Calculations on one He atom on free-standing pristine monolayer 1T-HfS2 with transition-state theory on rev-vdW-DF2 on r2SCAN+rVV10 geometries (remark: not checked against measurements; bonds of the sheet break open; rough, by a factor of ten or more; no tunnelling) yield a log10 of the through-sheet barrier-crossing rate (s⁻¹ per pore, from the gas phase at 1 bar, 25 °C) of -50.0 and a log10 of the through-sheet barrier-crossing rate (s⁻¹ per pore, from the gas phase at 1 bar, 400 °C) of -18.4.

Calculations on oxygen vacancy in amorphous indium–gallium–zinc oxide (In:Ga:Zn atomic ratio 2:1:1) (EF = EC, 32 sampled sites capable of trapping electrons) with DD-PBE0 (remark: a learned potential made the glass; not checked against measurements) yield a share of sites most stable in charge state 0 of 59 % and a share of sites most stable in charge state +2 of 41 %.

Calculations on an adsorbed Ru monomer on O-modified Cu(111) (¼ ML O) with r2SCAN+rVV10 (remark: the added element's arrangement is assumed) yield a shortest adatom–O bond length at the saddle point of the hop with the lowest activation energy of 1.84 Å, a saddle-point height over the outermost atom of the clean surface, lowest-energy hopping path of 0.81 Å, a net Bader charge at the saddle point of the lowest-energy hopping path of 0.50 e and an absolute Hirshfeld spin moment of the adatom at the saddle point of the easiest hop of 2.16 μB.

Calculations on the reaction N-SiH3* + N → N-SiH2* + NH (hydrogen abstraction by a radical; following N-H* + SiH3(NiPr2) → N-SiH3* + HNiPr2; the grafted Si is bonded to one NH of the surface) on β-Si3N4(0001) with 6.0 NH2 and 6.0 NH per nm² (1.50 nm² cell) with HSE06-D3(BJ)//r2SCAN+rVV10 yield a calculated thin-slab Eg including surface states prior to reaction of 4.34 eV, a position of the slab's highest filled level on the vacuum scale prior to the reaction step of -5.14 eV, a position of the initial slab's lowest empty electronic state relative to E_vac of -0.81 eV, a calculated HOMO–LUMO gap of the thin slab at the TS (including surface states) of 2.70 eV, a calculated final-state band gap Eg of the thin slab (with surface states, without any gas-phase product) of 2.68 eV and a slab HOMO energy vs. vacuum after reaction (any gas-phase product removed) of -4.69 eV.

Calculations on Cd single atom on suspended monolayer h-BN with a single V_B defect with HSE06+rVV10 on r2SCAN+rVV10 geometries (remark: the same calculation in r2SCAN+rVV10 missed its lab check) yield a binding energy at the global-minimum site with respect to the free atom, positive if bound of 2.95 eV, an energy at the penetration transition state, referenced to the free atom of -1.29 eV, a ΔE at the most stable site, relative to an adatom on the defect-free sheet of -2.78 eV and an ETS for penetration vs. adatom on the pristine sheet of -1.13 eV.

With transition-state theory on r2SCAN+rVV10 with PBEsol's prefactor, we obtain for a Ru monomer at a triangular-microfacet B step of Ru(0001) with every third edge atom replaced by Mg (remark: this method missed its lab check on barriers; the adatom is metastable, as it's lower once it enters or rearranges the surface; the program warned about an electronic state; functionals disagree on its spin; the slab's magnetism may be an artefact; the added element's arrangement is assumed) a step-edge diffusion hop rate per path along the lower side of the step at 25 °C of 9.5e-09 s⁻¹, a step-edge diffusion hop rate per path along the lower side of the step at 100 °C of 0.00011 s⁻¹, a step-edge diffusion hop rate per path along the lower side of the step at 250 °C of 5.1 s⁻¹ and a step-edge diffusion hop rate per path along the lower side of the step at 400 °C of 1900 s⁻¹.

Calculations on the reaction Rh(C2H4)2(acac)(g) + 14 HCOOH(g) → Rh(s) + 23 CO(g) + 29/2 H2(g) + 7 H2O(g) (acac: acetylacetonate) with r2SCAN+rVV10//rev-vdW-DF2 (remark: this method missed its lab check, putting depositions too far uphill) yield a ΔEel for the reaction of 27.93 eV, a reaction free energy at 200 °C with each gas at 1 bar of 3.92 eV, a reaction free energy at 300 °C with each gas at 1 bar of -0.20 eV and a reaction free energy at 400 °C with each gas at 1 bar of -4.33 eV.

Calculations on an isolated system of one neutral helium atom and one neutral zirconium atom (lowest electronic state found, positive when Zr carries the partial positive charge) with scalar-relativistic r2SCAN yield a μ(R = 0.7 Å) of 1.86 D, a μ(R = 0.8 Å) of 2.04 D, a μ(R = 0.9 Å) of 1.96 D, a μ(R = 1 Å) of 1.66 D, a μ(R = 1.1 Å) of 1.20 D and a μ(R = 1.2 Å) of 0.94 D.

Calculations on the gas-phase dissociative ionization e⁻ + Zr(MeCp)2(OMe) → Zr(MeCp)(OMe)⁺ + MeCp + 2 e⁻ with PBE0-D3(BJ)//ωB97X-D3(BJ) (remark: not checked against measurements) yield a thermochemical threshold at 0 K of 9.89 eV.

With HSE06 on r2SCAN geometries, we obtain for an O atom (bonded to 2 In, 1 Ga and 1 Zn; 3.21 Å from the defect) at an O vacancy holding two H (charge +2; as one H on metal and a hydroxyl; the missing O was bonded to 1 In, 1 Ga and 1 Zn; nearest metals In at 2.0 Å, Ga at 2.0 Å, Zn at 2.5 Å, Zn at 2.9 Å and Ga at 2.9 Å) in melt-quenched amorphous InGaZnO₄ (quench rate 3 K/ps) (remark: such values missed their lab check; a learned potential made the glass) a ¹⁷O quadrupolar coupling constant C_Q of -2.77 MHz.

Calculations on an O atom (bonded to 3 In and 1 Zn; 3.84 Å from the defect) at interstitial H (charge -1; as a hydroxyl; nearest metals Zn at 2.5 Å, In at 2.6 Å, In at 2.8 Å, In at 2.9 Å and In at 2.9 Å) in indium zinc oxide (amorphous, 5 In per 1 Zn) with LAK on r2SCAN geometries (remark: such values missed their lab check; a learned potential made the glass; it may ionize in a larger cell; metals trap two of the electrons, and in HSE06 such forms are almost never as stable as charge +1; includes a lasting rearrangement of the glass) yield a ¹⁷O quadrupolar coupling constant C_Q of -1.70 MHz.

With transition-state theory on PBEsol with r2SCAN+rVV10's prefactor, we obtain for a niobium adatom on molybdenum (110) (remark: the same calculation in r2SCAN+rVV10 missed its lab check on barriers) a rate constant k_hop(25 °C) per path, easiest direction of 35000 s⁻¹, a rate constant k_hop(100 °C) per path, easiest direction of 1.2e+06 s⁻¹, a rate constant k_hop(250 °C) per path, easiest direction of 7.1e+07 s⁻¹ and a rate constant k_hop(400 °C) per path, easiest direction of 6.7e+08 s⁻¹.

With transition-state theory with Eckart tunneling on ωB97M-V//ωB97X-D3(BJ), we obtain for the gas-phase abstraction ZnCl2 + H → ZnCl + HCl a common logarithm of the high-pressure limiting rate coefficient in cm³ molecule⁻¹ s⁻¹ at 100 °C of -13.9, a common logarithm of the high-pressure limiting rate coefficient in cm³ molecule⁻¹ s⁻¹ at 200 °C of -13.0, a common logarithm of the high-pressure limiting rate coefficient in cm³ molecule⁻¹ s⁻¹ at 300 °C of -12.4 and a common logarithm of the high-pressure limiting rate coefficient in cm³ molecule⁻¹ s⁻¹ at 400 °C of -12.0.

With HSE06 on r2SCAN geometries, we obtain for an O atom (bonded to 3 In; 3.92 Å from the defect) at an O vacancy (charge +2; the missing O was bonded to 1 In and 2 Ga; nearest metals Ga at 2.1 Å, In at 2.3 Å, Ga at 2.8 Å, In at 3.4 Å and Ga at 3.4 Å) in indium gallium oxide (amorphous, 3 In per 1 Ga) (remark: such values missed their lab check; a learned potential made the glass; includes a lasting rearrangement of the glass) a ¹⁷O quadrupolar coupling constant C_Q of 5.92 MHz.

With r²SCAN, we obtain for a Zn atom (bonded to 4 O; 3.19 Å from the defect) at an O vacancy holding one H (charge +1; as H on metal; the missing O was bonded to 1 In and 3 Zn; nearest metals Zn at 1.7 Å, In at 2.2 Å, Zn at 2.4 Å, Zn at 2.5 Å and In at 3.3 Å) in indium zinc oxide (amorphous, 1 In per 1 Zn) (remark: such values missed their lab check; a learned potential made the glass) a C_Q(⁶⁷Zn) of -15.3 MHz and an asymmetry parameter η of the electric field gradient tensor of 0.60.

Calculations on orthorhombic NiSi (Pnma, No. 62) (isostructural with MnP, axes chosen so that b < a < c, pulled parallel to [001], only the axial stress nonzero) with r²SCAN (remark: not well converged with the k-mesh, so an early peak may not be real) yield a true stress at 1% elongation of 1.38 GPa, a true stress at 2.5% elongation of 3.46 GPa, a true stress at 5% elongation of 6.85 GPa, a true stress at 7.5% elongation of 9.00 GPa, a true stress at 10% elongation of 11.8 GPa and a true stress at 12.5% elongation of 14.4 GPa.